Calculated properties

the aqueous cleavage of the Si-O bond of Si(CH3)(OH)2-OSiH3 (a cluster model of a low-k organosilicate) by water (helped by F⁻), 3 further explicit waters, etchant at 1 mol/L, associative path by ωB97M-V/C-PCM//B3LYP-D4 (remark: this method missed its lab check) => ΔG(INT) vs. separated reactants (adduct, 25 °C) 72.7 kJ/mol, free energy of the second transition state (Si–O bond breaking and hydrogen transfer) with respect to the isolated reactants at 25 °C 83.5 kJ/mol
splitting of the silicon model compound Si(OH)₃-SiH₃ at the Si-Si bond by H₃PO₄ in water, plus 3 explicit H2O, etchant conc. 1 M, proceeding associatively by ωB97M-V/C-PCM//B3LYP-D4 (remark: this method missed its lab check) => ΔG(INT) vs. separated reactants (adduct, 25 °C) 43.7 kJ/mol
Y–O bond cleavage in YF₂(H₂O)-OY(OH)₂(H₂O) (a cluster model of Y₂O₃) by HCl in aqueous solution, 3 additional explicit water molecules, 1 M preassociated etchant, incoming ligand binds to the metal first by ωB97M-V/SMD//B3LYP-D4 (remark: this method missed its lab check; includes the metal's uptake of water; the metal may hold too few waters; forms with a further bridge, which can be much lower, were left out) => ΔG(separated reactants → intermediate) at 25 °C, with the bond still intact and a new ligand other than water on the metal -158.1 kJ/mol, Gibbs free energy change from the separated reactants to the product complex at 25 °C -114.3 kJ/mol